Calculated properties

compound; system; method; remark; result
thermal ALD of Mo on Mo(111) from Mo(CO)6, then N2H4; doses: 10 Pa for 2 s then 100 Pa for 10 s, with 5 s purges; a mean-field microkinetic model on r2SCAN+rVV10//rev-vdW-DF2 (worse than guessing on published processes); "this model missed its lab check; the model has no sink for the precursor's carbon, so any that stays limits growth; saturation is unsure, as dense layers rebuild the surface; unlimited, CVD-like growth from an endless supply of gas, with solid C favoured; the precursor alone deposits more if its residues can form a compound; not yet steady"; net Mo GPC at 200 °C 14 atoms/nm²
thermal ALD of MoSi2 on Mo/Si-terminated tetragonal MoSi2(110) from Mo(N(CH3)2)4, then SiHCl3, then H2; doses: 10 Pa for 2 s then 100 Pa for 10 s then 100 Pa for 10 s, with 5 s purges; a mean-field microkinetic model on rev-vdW-DF2 (worse than guessing on published processes); "this model missed its lab check; growth from the precursor alone may be false; the model has no sink for the precursor's carbon, so any that stays limits growth; some by-products' volatility is assumed; unlimited, CVD-like growth from an endless supply of gas, with solid C favoured; the amount may depend on the film's assumed reach; the precursor alone deposits more if its residues can form a compound"; "net Mo GPC at 400 °C 100 atoms/nm²; net Si GPC at 400 °C 200 atoms/nm²"
thermally activated (plasma-free) ALD of Mo₅Si₃ on Mo₅Si₃(110) with Si termination, half-cycles in the order MoO₂Cl₂, Si₂H₆; doses: 10 Pa for 2 s then 100 Pa for 10 s, with 5 s purges; a mean-field microkinetic model on rev-vdW-DF2 (worse than guessing on published processes); "this model missed its lab check; some by-products' volatility is assumed; saturation is unsure, as dense layers rebuild the surface; no growth of Mo5Si3, with solid SiO2 favoured; that may be false, as this functional puts deposition too far uphill"; "net Mo GPC at 400 °C 0.00 atoms/nm²; net Si GPC at 400 °C 0.00 atoms/nm²"